{"compound": "amorphous InGaZnO4 of low density (5.53 g/cm³)", "system": "In atom (bonded to 6 O at 2.09 to 2.43 Å), defect-free, quenched sample 4", "method": "LAK on r²SCAN geometries", "remark": "such values missed their lab check, which had only other elements; a learned potential made the glass", "C_Q(¹¹⁵In) [MHz]": 220}